Simulation summary

GGA-PBEsol gives the (11-20) facet of FeCo4Ni3 in R3m, no. 160 (6.1 Å thick) a magnetization M of 1.47 Bohr magnetons per atom.

PBEsol+SOC gives a (110) film of Ir2Co2NiAl5 (film thickness ca. 8 Å, Miller indices {101} in the underlying tetragonal lattice, Ag substitution at the outermost Al positions) a magnetization M of 0.11 Bohr magnetons per atom.

r²SCAN predicts that RuCo6Zn in P4/mmm has a magnetization M of 1.49 Bohr magnetons per atom.

GGA-PBEsol gives the (001) facet of V4AgTe8 in F-43m, no. 216 (16.3 Å thick) a magnetization M of 0.47 Bohr magnetons per atom.

HSE predicts that Pu4BiSb3 in Pm-3m, no. 221 has a magnetization M of 2.51 Bohr magnetons per atom.

TM gives the (010) surface of Cr2Ag2SbS6 in C2/m (16.1 Å film) a magnetization M of 0.45 Bohr magnetons per atom.

As measured, Mn2VAl (Fm-3m) has a saturation moment per atom of 0.5 μB (L2_1 Heusler). mBEEF predicts that Heusler Mn2VAl in Fm-3m, no. 225 (remark: doubtful) has a magnetization M of 0.50 Bohr magnetons per atom.

r²SCAN gives a (101) film of VCu2 (t_film ≈ 10 Å, surface ∥ parent {331}_cubic, outermost Cu → Au) a magnetization M of 0.26 Bohr magnetons per atom.

LDA predicts that a sheet of α-TiCl3 in R-3 (2 layers) has a magnetization M of 0.25 Bohr magnetons per atom.

LDA gives ZrMnGe2 in P4/nmm, no. 129 a magnetization M of 0.56 Bohr magnetons per atom.

r2SCAN+rVV10 gives Sr2FeO3 in Immm, no. 71 a magnetization M of 0.66 Bohr magnetons per atom.

HSE predicts that the (001) surface of Ni2Cu in I41/amd (5.2 Å film) (remark: doubtful) has a magnetization M of 0.58 Bohr magnetons per atom.

GGA-PBEsol gives Co4PdNi3 in C2/m a magnetization M of 1.11 Bohr magnetons per atom.

HISS predicts that the (110) facet of MgSc2Co in P4/mmm, no. 123 (4.4 Å thick) has a magnetization M of 0.25 Bohr magnetons per atom.

GGA-PBEsol predicts that UPb2 in Cmmm, no. 65 has a magnetization M of 0.91 Bohr magnetons per atom.

r²SCAN predicts that Ba2Ag2CoO2Se2 in I4/mmm, no. 139 has a magnetization M of 0.32 Bohr magnetons per atom.

HSE predicts that a (001) film of MnO2 (about 10 Å thick, with S for the outermost O) has a magnetization M of 1.00 Bohr magnetons per atom.

r²SCAN predicts that the (101) facet of Hf3Mn2Fe in P4/mmm, no. 123 (11.8 Å thick) has a magnetization M of 0.43 Bohr magnetons per atom.

GGA-PBEsol predicts that the (101) surface of PrCo2B2 in I4/mmm (9.9 Å film) (remark: doubtful: the run may have ended in a false, metastable or unconverged electronic or spin state) has a magnetization M of 0.43 Bohr magnetons per atom.

r2SCAN+rVV10 gives a sheet of NbMn2S6 in C2/m, no. 12 (2 layers thick) a magnetization M of 0.58 Bohr magnetons per atom.

GGA-PBEsol gives the (11-20) facet of MnRhAs in P63mc, no. 186 (8.1 Å thick) a magnetization M of 1.24 Bohr magnetons per atom.

r2SCAN+rVV10 gives Fe2Al in I41/amd, no. 141 a magnetization M of 1.66 Bohr magnetons per atom.

WC predicts that the (110) facet of MnRh2Ga in Fm-3m, no. 225 (10.6 Å thick) has a magnetization M of 1.06 Bohr magnetons per atom.

r²SCAN gives the (010) facet of Ir3Co4 in P-1, no. 2 (10.4 Å thick) a magnetization M of 1.39 Bohr magnetons per atom.

LDA predicts that the (100) facet of Cs2IrCl4Br2 in I4/mmm, no. 139 (3.7 Å thick) has a magnetization M of 0.11 Bohr magnetons per atom.

r2SCAN+rVV10 predicts that the (010) facet of CoPt2Ni3 in Cm, no. 8 (6.6 Å thick) has a magnetization M of 0.95 Bohr magnetons per atom.

WC predicts that Ta2MnOs in P4/mmm, no. 123 has a magnetization M of 0.06 Bohr magnetons per atom.

HSEsol gives the (110) facet of Mg4CuO5 in I4/mmm, no. 139 (8.4 Å thick) a magnetization M of 0.10 Bohr magnetons per atom.

WC predicts that CoAg2Cu2 in Fmmm, no. 69 has a magnetization M of 0.31 Bohr magnetons per atom.

LDA predicts that a sheet of VPt3S2Se6 in Pm, no. 6 (2 layers thick) has a magnetization M of 0.07 Bohr magnetons per atom.

r²SCAN predicts that NaMgCuF6 in P312, no. 149 has a magnetization M of 0.22 Bohr magnetons per atom.

WC gives the (100) facet of BaCuCrAs2 in I-4m2, no. 119 (4.1 Å thick) a magnetization M of 0.60 Bohr magnetons per atom.